DFT results

Q: What does PBEsol ΔSCF on r2SCAN+rVV10 geometries give for an N atom (in C7H12NZr; bonded to 2 C and Zr) of the adsorbed product of the step O-Zr(C5H5)(NMe2)2* → O-ZrH(C5H5)(NMe2)* + MeN=CH2 (earlier: ZrCp(NMe2)3 binds at O-H and loses NMe2 as HNMe2) on hydroxylated α-cristobalite SiO$_2$(101) (single silanols, 4.9 OH/nm²) (adsorbate coverage of 0.61 per nm²) (remark: its lab check passed, but had no case like this; the product may have lower forms)?
A: The binding energy E$_b$ of the nitrogen 1s level with respect to the vacuum level of the surface without adsorbates (calibrated to one measured line) is 403.81 eV.

Task: estimate the PBEsol ΔSCF on r2SCAN+rVV10 geometries result for a surface N atom (bonded to 2 H, and to S of the adsorbate; 1.5 Å above the adsorbate-free surface's top heavy atom) beside reacted atomic S (turned into H2NS (with NH2 from the slab, on Si)) on β-Si$_3$N$_4$(0001) surface with 6.0 NH$_2$ and 6.0 NH groups per nm² (adsorbate coverage of 0.67 per nm²) (remark: its lab check passed, but had no case like this; other products may be lower).
Answer: binding energy E$_b$ of the nitrogen 1s level with respect to the vacuum level of the surface without adsorbates (calibrated to one measured line) 403.34 eV and N 1s chemical shift referenced to the substrate's own N 1s line 2.79 eV

Q: What does PBEsol ΔSCF on r2SCAN+rVV10 geometries give for a surface N atom (bonded to 4 Al; 2.2 Å below the surface's top heavy atom; one of 7 alike) of AlN(0001) slab with three F adatoms per four first-layer Al atoms (remark: its lab check passed, but had no case like this; the slab has an unscreened polarization field)?
A: The binding energy E$_b$ of the nitrogen 1s level with respect to the vacuum level on a scale anchored to one measured peak is 403.53 eV.

Q: What does r2SCAN ΔSCF on r2SCAN+rVV10 geometries give for an N atom (bonded to 2 C and Hf; one of 2 alike) of intact adsorbed Hf(NMe2)4 on pristine monoclinic HfO$_2$($\bar{1}$11) (adsorbate coverage of 0.76 per nm²) (remark: its lab check passed, but had no case like this)?
A: The binding energy E$_b$ of the nitrogen 1s level with respect to the vacuum level of the surface without adsorbates (calibrated to one measured line) is 402.37 eV.

Q: What does PBEsol ΔSCF on r2SCAN geometries give for an N atom (bonded to 5 Ti at 1.89 to 2.33 Å and 1 Al at 2.28 Å; bonded to the added Al; 0.3 Å into the electrode from the electrode's outer plane) at Al on N's site (in the electrode's outer plane) in a stack of stack of HfO$_2$ (monoclinic, (010) orientation) between TiN(001) electrodes with its oxygen content raised by 7.5 atoms/nm² (remark: atoms' shifts narrowly missed their lab check; one small model of the interface; includes a wider rearrangement of the stack; atoms move off their sites)?
A: The nitrogen 1s photoelectron binding energy E$_b$ below the Fermi level, calibrated to one experimental reference line is 397.35 eV, the N 1s core-level shift relative to the mean binding energy inside the defect-free electrode is 0.06 eV, the N 1s binding energy shift due to initial-state effects, relative to the line averaged over the electrode interior before the defect is introduced is -0.12 eV and the screening term of ΔBE(N 1s) vs. avg. BE inside the electrode without the defect is 0.18 eV.

Q: What does HSE06 ΔSCF on r2SCAN+rVV10 geometries give for an N atom (in C10H24MoN3; bonded to C and Mo; accepting an H bond from O; one of 2 alike) of the adsorbed product of the step O-H* + Mo(NtBu)2(NMe2)2 → O-Mo(NtBu)2(NMe2)* + HNMe2 on hydroxyl-terminated α-Al$_2$O$_3$(0001) at a bridging OH coverage of 15.3 nm⁻² (adsorbate coverage of 0.73 per nm²) (remark: its lab check passed, but had no case like this; the product may have lower forms)?
A: The binding energy E$_b$ of the nitrogen 1s level with respect to the vacuum level of the surface without adsorbates (calibrated to one measured line) is 401.69 eV.

Task: estimate the r2SCAN ΔSCF on r2SCAN+rVV10 geometries result for an N atom (bonded to 2 C and Zr; one of 4 alike) of gaseous tetrakis(ethylmethylamido)zirconium (Zr(NEtMe)4) (isolated molecular species) (remark: its lab check passed, but lacked some of these elements).
Answer: binding energy E$_b$ of the nitrogen 1s level with respect to the vacuum level on a scale anchored to one measured peak 402.65 eV, ΔE$_B$(N 1s) relative to N bound to 3 H in NH$_3$(g) -2.87 eV, N 1s XPS shift due to initial-state effects, relative to N with 3 bonded H neighbors in NH$_3$ vapor -0.44 eV and electronic relaxation part of the nitrogen 1s XPS shift, referenced to N attached to 3 H in NH$_3$ vapour -2.43 eV

Task: estimate the RPBE ΔSCF on r2SCAN+rVV10 geometries result for a surface N atom (bonded to 6 Ti; 2.3 Å below the surface's top heavy atom; one of 12 alike) of TiN(111), with a full layer of NH in the places of the next N (remark: its lab check passed, but had no case like this; an idealized termination).
Answer: binding energy of the N 1s photoemission line (zero at the Fermi level, calibrated using one measured line) 397.11 eV and N 1s chemical shift referenced to the substrate's own N 1s line -0.11 eV

Task: estimate the r2SCAN ΔSCF on r2SCAN+rVV10 geometries result for an N atom (in C2H6N; bonded to 2 C, and to 2 In of the surface) of the adsorbed product of the step SiMe3(NMe2) → SiMe3* + NMe2* on bare (111) slab of bixbyite-phase In$_2$O$_3$ (adsorbate coverage of 0.56 per nm²) (remark: its lab check passed, but had no case like this; the product may have lower forms).
Answer: binding energy E$_b$ of the nitrogen 1s level with respect to the vacuum level of the surface without adsorbates (calibrated to one measured line) 402.89 eV

Task: estimate the RPBE ΔSCF on r2SCAN+rVV10 geometries result for an N atom (in C2H6N; bonded to 2 C, and to 2 Mo of the surface) of reacted Hf(NMe2)4 (split into C6H18HfN3 (on Mo and O) and C2H6N (on Mo)) on 0.5 ML O(3-fold hollow)/Mo(110)-(2×1) (adsorbate coverage of 0.89 per nm²) (remark: its lab check passed, but had no case like this; other products may be lower).
Answer: binding energy of the N 1s photoemission line (zero at the Fermi level, calibrated using one measured line) 398.30 eV

Q: What does RPBE ΔSCF on r2SCAN+rVV10 geometries give for an N atom (bonded to 2 H and N) of intact adsorbed N2H4 on bare Pnma-NiSi(010) (shortest cell edge along b) (adsorbate coverage of 0.89 per nm²) (remark: its lab check passed, but had no case like this; the thin slab distorts; the surface is metastable, as it has a lower form; at best metastable, as a reacted form is lower)?
A: The binding energy of the N 1s photoemission line (zero at the Fermi level, calibrated using one measured line) is 400.02 eV.

Task: estimate the PBEsol ΔSCF on r2SCAN+rVV10 geometries result for an N atom (in C10H24N3W; bonded to C and W, and to Ru of the surface; one of 2 alike) of reacted W(NtBu)2(NMe2)2 (split into C10H24N3W (on Ru) and C2H6N (on Ru)) on bare Ru(0001) (coverage 0.63 per nm²) (remark: its lab check passed, but had no case like this; other products may be lower).
Answer: binding energy of the N 1s photoemission line (zero at the Fermi level, calibrated using one measured line) 397.25 eV

Q: What does RPBE ΔSCF on r2SCAN+rVV10 geometries give for an N atom (in C6H15NSi; bonded to 2 C and Si) of reacted SiH3(NiPr2) (split into C6H15NSi (on Al and Ru) and 2 × H (on Ru)) on bare RuAl(110) (coverage 1.00 per nm²) (remark: its lab check passed, but had no case like this; other products may be lower)?
A: The binding energy of the N 1s photoemission line (zero at the Fermi level, calibrated using one measured line) is 398.27 eV.

Q: What does PBEsol ΔSCF on r2SCAN+rVV10 geometries give for an N atom (in C2H6N; bonded to 2 C, and to Ti of the surface) of the adsorbed product of the step SiMe3(NMe2) → SiMe3* + NMe2* on clean rutile-TiO$_2$(110) slab (adsorbate coverage of 0.87 per nm²) (remark: its lab check passed, but had no case like this; the product may have lower forms)?
A: The binding energy E$_b$ of the nitrogen 1s level with respect to the vacuum level of the surface without adsorbates (calibrated to one measured line) is 403.60 eV.

Task: estimate the r2SCAN ΔSCF on r2SCAN+rVV10 geometries result for an N atom (in C6H6N; bonded to H and C, and to 2 Cu of the surface) of the adsorbed product of the step aniline → NHPh* + H* (aniline dissociates at a bond to H) on bare Cu(111) (coverage 1.14 per nm²) (remark: its lab check passed, but had no case like this; the product may have lower forms).
Answer: binding energy of the N 1s photoemission line (zero at the Fermi level, calibrated using one measured line) 397.85 eV

Task: estimate the RPBE ΔSCF on r2SCAN+rVV10 geometries result for an N atom (bonded to 2 C and Si) of gaseous (dimethylamino)trimethylsilane (SiMe3(NMe2)) (isolated molecular species).
Answer: binding energy E$_b$ of the nitrogen 1s level with respect to the vacuum level on a scale anchored to one measured peak 403.69 eV and ΔE$_B$(N 1s) relative to N bound to 3 H in NH$_3$(g) -1.83 eV

Q: What does HSE06 ΔSCF give for an N atom (bonded to 3 Si at 1.77 to 1.82 Å; 1.0 Å into the 4H-SiC from the interface at the C face (000-1) of 4H-SiC) in a stack of SiO$_2$/4H-SiC structure (polar faces) after nitridation (remark: atoms' shifts narrowly missed their lab check; one small model of the interface)?
A: The N 1s binding energy relative to the 4H-SiC valence band maximum, calibrated to one measured line is 396.30 eV.